First-principles data

[PBEsol] La2TaNbO8 in P2, +1% uniaxial strain along [001], other dimensions held: mean electron effective mass = 2.30 m_e
[PBEsol+D3] ZnSiO3 in Imm2, orthorhombic, (010) biaxial strain, ε = +2%: mean electron effective mass = 0.31 m_e
[PW91] monoclinic NaOH, (010) biaxial strain, ε = +0.75%: mean electron effective mass = 0.48 m_e
[PBE] K2CaC2O6 in R-3m: mean electron effective mass = 0.67 m_e
[PBEsol] Cu2AlGaO4 in P-3m1, trigonal: mean electron effective mass = 0.52 m_e
[BLYP] InGa3P2As2 in Pmm2: mean electron effective mass = 0.05 m_e
[PW91] Cs4BiTaCl12 in R-3m, rhombohedral, (0001) biaxial strain, ε∥ = +1%, ε⊥ = 0 (remark: doubtful): mean electron effective mass = 5.08 m_e
[r2SCAN] CaZn3O4 in Amm2, orthorhombic, (010) biaxial strain, ε = +2%: mean electron effective mass = 0.25 m_e